* CrRhO3 (space group R-3), (01-12)-oriented surface: RPBE RPBE E_ads(CO2, molecular) -0.11 eV